DFT results

We ran r2SCAN meta-GGA on Y<sub>3</sub>Mg<sub>3</sub>PdCuGa [P-6] and found that its zz component of the Y electric-field-gradient tensor in its principal axis system is 4.10 ×10²¹ V/m², its quadrupole asymmetry parameter for yttrium is 0.10, its zz component of the Mg electric-field-gradient tensor in its principal axis system is 0.09 ×10²¹ V/m², its quadrupole asymmetry parameter for magnesium is 0.51, its modulus of the magnesium nuclear quadrupole coupling e²Qq/h is 0.443 MHz and its highest Mg NQR frequency is 0.127 MHz.
When ordered K<sub>0.25</sub>Na<sub>0.75</sub>Cl [Cmmm] is calculated with r2SCAN+rVV10, the zz component of the K electric-field-gradient tensor in its principal axis system is 0.62 ×10²¹ V/m², the quadrupole asymmetry parameter for potassium is 0.76, the modulus of the potassium nuclear quadrupole coupling e²Qq/h is 0.900 MHz and the highest K NQR frequency is 0.491 MHz.
When Sr2Au15Sn2 [R-3m] is calculated with r2SCAN meta-GGA, the zz component of the Sr electric-field-gradient tensor in its principal axis system is 3.76 ×10²¹ V/m², the quadrupole asymmetry parameter for strontium is 0.00, the modulus of the strontium nuclear quadrupole coupling e²Qq/h is 27.7 MHz, the highest Sr NQR frequency is 4.62 MHz, the zz component of the Sn electric-field-gradient tensor in its principal axis system is -20.3 ×10²¹ V/m² and the quadrupole asymmetry parameter for tin is 0.00.
When Zr6CN [P-31c] is calculated with r2SCAN meta-GGA, the zz component of the Zr electric-field-gradient tensor in its principal axis system is -12.8 ×10²¹ V/m², the quadrupole asymmetry parameter for zirconium is 0.29, the modulus of the zirconium nuclear quadrupole coupling e²Qq/h is 54.3 MHz, the highest Zr NQR frequency is 16.0 MHz, the zz component of the C electric-field-gradient tensor in its principal axis system is -0.09 ×10²¹ V/m² and the quadrupole asymmetry parameter for carbon is 0.00.
We ran r2SCAN meta-GGA on IrWO6 [P21/c] and found that its zz component of the W electric-field-gradient tensor in its principal axis system is -1.30 ×10²¹ V/m² and its quadrupole asymmetry parameter for tungsten is 0.44.
When Ta<sub>4</sub>FeAs [P4/mcc] is calculated with r2SCAN meta-GGA, the zz component of the As electric-field-gradient tensor in its principal axis system is 15.1 ×10²¹ V/m², the quadrupole asymmetry parameter for arsenic is 0.00, the modulus of the arsenic nuclear quadrupole coupling e²Qq/h is 113 MHz and the highest As NQR frequency is 56.7 MHz.
When LaPtGaSi [Cmcm] is calculated with r2SCAN meta-GGA, the zz component of the La electric-field-gradient tensor in its principal axis system is 3.28 ×10²¹ V/m², the quadrupole asymmetry parameter for lanthanum is 0.17, the modulus of the lanthanum nuclear quadrupole coupling e²Qq/h is 16.3 MHz, the highest La NQR frequency is 3.49 MHz, the zz component of the Ga electric-field-gradient tensor in its principal axis system is -3.18 ×10²¹ V/m² and the quadrupole asymmetry parameter for gallium is 0.75.
We ran r2SCAN meta-GGA on MgIrAs [Pnma] and found that its zz component of the Mg electric-field-gradient tensor in its principal axis system is -1.18 ×10²¹ V/m², its quadrupole asymmetry parameter for magnesium is 0.04, its modulus of the magnesium nuclear quadrupole coupling e²Qq/h is 5.68 MHz, its highest Mg NQR frequency is 1.70 MHz, its zz component of the As electric-field-gradient tensor in its principal axis system is 5.85 ×10²¹ V/m² and its quadrupole asymmetry parameter for arsenic is 0.89.